Simulation summary

We ran optB86b-vdW on r2SCAN geometries on a Pt-on-Nb substitution in NbSi2 [P6222, No. 180] (rich limits set by the pure elements or spontaneous vacancies, ignoring other compounds) (remark: not checked against measurements) and found that its solution energy of Pt under Nb-rich conditions, relative to bulk Pt is 1.70 eV and its solution energy of Pt under Si-rich conditions, relative to bulk Pt is 0.10 eV.

When a Bi-on-Au substitution in AuAl2 [Fm-3m, No. 225] (rich limits set by the pure elements or spontaneous vacancies, ignoring other compounds) is calculated with r²SCAN (remark: not checked against measurements), the solution energy of Bi under Au-rich conditions, relative to bulk Bi is 2.65 eV and the solution energy of Bi under Al-rich conditions, relative to bulk Bi is 1.20 eV.

When Al on Si's site in Ni3Si [Pm-3m] (rich limits set by the pure elements or spontaneous vacancies, ignoring other compounds) is calculated with RPBE on r2SCAN geometries (remark: not checked against measurements), the solution energy of Al under Ni-rich conditions, relative to bulk Al is -1.71 eV and the solution energy of Al under Si-rich conditions, relative to bulk Al is 0.00 eV.

We ran optB86b-vdW on r2SCAN geometries on Li on Al's site in PtAl2 [Fm-3m] (rich limits set by the pure elements or spontaneous vacancies, ignoring other compounds) (remark: not checked against measurements) and found that its solution energy of Li under Pt-rich conditions, relative to bulk Li is -0.55 eV and its solution energy of Li under Al-rich conditions, relative to bulk Li is 0.77 eV.

We ran optB86b-vdW on r2SCAN geometries on a Pd-on-Si substitution in Mo3Si [Pm-3n, No. 223] (rich limits set by the pure elements or spontaneous vacancies, ignoring other compounds) (remark: not checked against measurements) and found that its solution energy of Pd under Mo-rich conditions, relative to bulk Pd is 0.13 eV and its solution energy of Pd under Si-rich conditions, relative to bulk Pd is 1.35 eV.

When an Ni atom dissolved interstitially in amorphous Y2O3 (charge -1, Fermi level at mid-gap, mean over cells' lowest sites) is calculated with r2SCAN+rVV10 on r2SCAN geometries (remark: not checked against measurements; a learned potential made the glass; charge or spin leaves the guest in some cells; the glass settled further in some cells; an electronic state is unsure), the E_sol (ref. bulk Ni) is 2.86 eV and the solution energy (atomic Ni reference) is -1.99 eV.

We ran r²SCAN on one Cl atom captured by the W monovacancy in WSi2 [I4/mmm, No. 139] (Cl next to 5 Si, including the vacancy's formation, Cl taken from Cl2 gas, removed W referred to the pure element) (remark: not checked against measurements; vacancy energies converge slowly with the cell's size in this crystal) and found that its solution energy E_sol excluding zero-point energy is 6.04 eV and its dissolution energy including zero-point vibrational energy is 6.07 eV.

We ran r²SCAN on a K-on-Ni substitution in NiSi2 [Fm-3m, No. 225] (remark: not checked against measurements) and found that its K impurity formation energy, referenced to bulk K and bulk Ni is 8.89 eV.